r2SCAN meta-GGA predicts that thallium(I) arsenate [P-43m, No. 215] has an atomic volume of 21.0 Å3/atom.

r2SCAN meta-GGA gives LiAgB2S4 [F222] an atomic volume of 22.9 Å3/atom.